Calculated properties

formula, symmetry, system, functional, remark, result
an extra Zn atom in amorphous La2O3, -, "charge +2, mean over cells' lowest sites", r²SCAN, a learned potential made the glass, net atomic charge of Zn from Bader analysis 1.20 e; total magnetic moment 0.0 μ_B
TaN, P-62m, Zn migration by the interstitial mechanism, r²SCAN, -, zinc Bader net charge in the minimum-energy state -0.60 e; magnetic moment of the zinc atom in the minimum-energy configuration 0 μ_B; ground-state relaxation volume 17.4 Å³; nearest zinc-nitrogen separation in the lowest-energy state 1.96 Å; nearest zinc-tantalum separation in the lowest-energy state 2.32 Å
additional zinc atom in the amorphous SrTiO3 matrix, -, "charge +2, mean over cells", r²SCAN, a learned potential made the glass, "QTAIM charge of Zn at the start of migration 1.27 e; total magnetisation at the starting point of the migration path 0.0 μ_B; NN distance of Zn (initial state, IS, of the migration path) 1.94 Å; distortion energy of the amorphous matrix in the initial state of migration 2.54 eV"